{"formula": "MnFeAs", "sg": "P4/nmm", "case": "ε_[110] = -1.5%, uniaxial", "xc": "LAK", "net spin moment [Bohr magnetons per atom]": 0.0}
{"formula": "indium monotelluride (InTe)", "case": "2D slab", "xc": "WC", "theoretical band gap [eV]": 1.3}
{"formula": "PtPdAu2", "sg": "P2/m", "case": "ε_[001] = +1%, uniaxial", "xc": "GGA-PBE", "cell volume per atom [Å³ per atom]": 17}
{"formula": "ordered Si0.375Ge0.625", "sg": "Cm", "case": "biaxial ε∥ = +1.5%, (001) plane", "xc": "GGA-PBEsol", "energy relative to the unstrained structure [meV/atom]": 4.725, "mean biaxial stress (tension positive) [GPa]": 2.265}